{"formula": "AgAu₃Nb", "sg": "No. 8", "xc": "PET-OMat-S (machine-learned potential)", "K_0 [GPa]": 136}
{"formula": "H₄LaY", "sg": "No. 123", "case": "superlattice, 1/1 stacking", "xc": "GGA-PBEsol", "K_0 [GPa]": 76}
{"formula": "P₃S₃Tl₅", "sg": "No. 25", "xc": "PET-OMat-S (machine-learned potential)", "K_0 [GPa]": 26}
{"formula": "Hg5Se4Te", "sg": "R3m", "xc": "GGA-PBEsol", "K_0 [GPa]": 49}